{"compound": "orthorhombic Ta4V", "space_group": "Fmmm", "system": "(0 1 0) facet, film thickness 6.9 Å", "method": "DFT (PBE)", "density of electronic states g(E) within roughly 0.2 eV on either side of the Fermi level [states/eV per atom]": 1.311}
{"compound": "trigonal InGaNSb", "space_group": "P3m1", "method": "DFT-LDA", "density of electronic states g(E) within roughly 0.2 eV on either side of the Fermi level [states/eV per atom]": 0.213}
{"compound": "orthorhombic ZrTi2N3", "space_group": "Immm", "system": "(0 1 0) facet, film thickness 8.8 Å", "method": "DFT-LDA", "density of electronic states g(E) within roughly 0.2 eV on either side of the Fermi level [states/eV per atom]": 0.486}
{"compound": "trigonal HfSTe", "space_group": "P3m1", "system": "two-dimensional (2D) nanosheet, thickness of 4 layers", "method": "vdW-DF-cx", "density of electronic states g(E) within roughly 0.2 eV on either side of the Fermi level [states/eV per atom]": 0.222}
{"compound": "monoclinic Hf2SSe2Te", "space_group": "Pm", "method": "DFT (r2SCAN)", "remark": "doubtful", "density of electronic states g(E) within roughly 0.2 eV on either side of the Fermi level [states/eV per atom]": 0.046}
{"compound": "γ-MoC", "method": "DFT (PBE)", "density of electronic states g(E) within roughly 0.2 eV on either side of the Fermi level [states/eV per atom]": 0.215, "Fermi-surface average of vF [10⁵ m/s]": 5.513}
{"compound": "trigonal Zr2CN", "space_group": "P-3m1", "method": "DFT (PBE)", "density of electronic states g(E) within roughly 0.2 eV on either side of the Fermi level [states/eV per atom]": 0.336, "Fermi-surface average of vF [10⁵ m/s]": 4.876}
{"compound": "TiNbCN", "space_group": "P4/mmm", "system": "(110) surface, 6.6 Å film", "method": "DFT (PBEsol)", "density of electronic states g(E) within roughly 0.2 eV on either side of the Fermi level [states/eV per atom]": 0.406}
{"compound": "Cr", "system": "(111) film, about 11 Å thick, with Co for the outermost Cr", "method": "DFT (r2SCAN)", "remark": "doubtful", "density of electronic states g(E) within roughly 0.2 eV on either side of the Fermi level [states/eV per atom]": 0.608, "spin polarization near the Fermi level [%]": -4.80, "maximum site-projected spin moment [μ_B]": 2.309}
{"compound": "Al", "system": "thin (111)-oriented layer, thickness ≈ 12 Å, Sb substituted for the outermost Al", "method": "DFT (r2SCAN)", "remark": "doubtful", "density of electronic states g(E) within roughly 0.2 eV on either side of the Fermi level [states/eV per atom]": 0.380}
{"compound": "hexagonal NiCu", "space_group": "P-6m2", "system": "(11-20) facet, film thickness 7.4 Å", "method": "DFT (PBEsol)", "density of electronic states g(E) within roughly 0.2 eV on either side of the Fermi level [states/eV per atom]": 0.990}
{"compound": "orthorhombic Ti2Co4AgAl", "space_group": "Cmmm", "system": "(1 0 0) facet, film thickness 6.0 Å", "method": "DFT (PBEsol)", "density of electronic states g(E) within roughly 0.2 eV on either side of the Fermi level [states/eV per atom]": 0.653}
{"compound": "hexagonal Pt3In2", "space_group": "P63/mmc", "system": "(0001) facet, film thickness 6.9 Å", "method": "DFT (r2SCAN)", "remark": "doubtful", "density of electronic states g(E) within roughly 0.2 eV on either side of the Fermi level [states/eV per atom]": 0.374}
{"compound": "delta′-Ti2N", "space_group": "I41/amd", "system": "(110) surface, 7.3 Å film", "method": "DFT-LDA", "density of electronic states g(E) within roughly 0.2 eV on either side of the Fermi level [states/eV per atom]": 0.905}
{"compound": "orthorhombic AgCuPdSn", "space_group": "Pmn21", "system": "(1 0 0) facet, film thickness 6.8 Å", "method": "MS2", "density of electronic states g(E) within roughly 0.2 eV on either side of the Fermi level [states/eV per atom]": 0.513}
{"compound": "TlIn", "space_group": "Imma", "system": "(110) surface, 11.3 Å film", "method": "PW91", "remark": "doubtful", "density of electronic states g(E) within roughly 0.2 eV on either side of the Fermi level [states/eV per atom]": 0.537}
{"compound": "Ni2CuSn", "space_group": "Ama2", "system": "(100) surface, 8.6 Å film", "method": "RPBE", "density of electronic states g(E) within roughly 0.2 eV on either side of the Fermi level [states/eV per atom]": 0.731}
{"compound": "orthorhombic CoNi3B2", "space_group": "Fmm2", "system": "(1 1 0) facet, film thickness 5.4 Å", "method": "DFT (PBE)", "density of electronic states g(E) within roughly 0.2 eV on either side of the Fermi level [states/eV per atom]": 0.948, "spin polarization near the Fermi level [%]": -25.36, "maximum site-projected spin moment [μ_B]": 1.001}
{"compound": "TiTa", "space_group": "Cmmm", "system": "(010) surface, 4.6 Å film", "method": "DFT (PBEsol)", "density of electronic states g(E) within roughly 0.2 eV on either side of the Fermi level [states/eV per atom]": 1.907}
{"compound": "Rh", "system": "(3 1 1) facet, film thickness 4.6 Å", "method": "DFT (PBEsol)", "density of electronic states g(E) within roughly 0.2 eV on either side of the Fermi level [states/eV per atom]": 1.976}
{"compound": "tetragonal RuRhAl2", "space_group": "P4/mmm", "system": "(1 1 0) facet, film thickness 4.2 Å", "method": "DFT (PBE)", "density of electronic states g(E) within roughly 0.2 eV on either side of the Fermi level [states/eV per atom]": 0.990}
{"compound": "rock-salt HfN", "space_group": "Fm-3m", "method": "DFT (r2SCAN)", "density of electronic states g(E) within roughly 0.2 eV on either side of the Fermi level [states/eV per atom]": 0.303, "Fermi-surface average of vF [10⁵ m/s]": 10.97}
{"compound": "corundum-type Ti2O3", "space_group": "R-3c", "system": "(0001) facet, film thickness 9.3 Å", "method": "DFT (PBE)", "density of electronic states g(E) within roughly 0.2 eV on either side of the Fermi level [states/eV per atom]": 1.018}
{"compound": "C49 HfSi2", "space_group": "Cmcm", "system": "(0 0 1) facet, film thickness 5.5 Å", "method": "DFT (PBEsol)", "remark": "doubtful", "density of electronic states g(E) within roughly 0.2 eV on either side of the Fermi level [states/eV per atom]": 0.446}